- Mg3Au4Ge [R-3m, No. 166]: DFT (r2SCAN) spectral width of the indefinite-permittivity range 0.00 eV, ⟨ε_2^inter⟩ (800–2500 nm) 53
- HfZr2P2 [P4/mbm, No. 127]: DFT (r2SCAN) spectral width of the indefinite-permittivity range 0.00 eV, ⟨ε_2^inter⟩ (800–2500 nm) 44
- SrRh2Zn2 [I4/mmm, No. 139]: DFT (r2SCAN) spectral width of the indefinite-permittivity range 0.00 eV, ⟨ε_2^inter⟩ (800–2500 nm) 38
- BaAgIn4 [Cmcm, No. 63]: DFT (r2SCAN) spectral width of the indefinite-permittivity range 0.00 eV, ⟨ε_2^inter⟩ (800–2500 nm) 62
- SrRhSi3 [I4mm, No. 107]: DFT (r2SCAN) spectral width of the indefinite-permittivity range 0.00 eV, ⟨ε_2^inter⟩ (800–2500 nm) 51
- Mg6In5Bi [Immm, No. 71]: DFT (r2SCAN) spectral width of the indefinite-permittivity range 0.00 eV, ⟨ε_2^inter⟩ (800–2500 nm) 46
- Pt5CuZn6 [P2/m, No. 10]: DFT (r2SCAN) spectral width of the indefinite-permittivity range 0.00 eV, ⟨ε_2^inter⟩ (800–2500 nm) 25
- La2AuIn8 [P4/mmm, No. 123]: DFT (r2SCAN) spectral width of the indefinite-permittivity range 0.00 eV, ⟨ε_2^inter⟩ (800–2500 nm) 49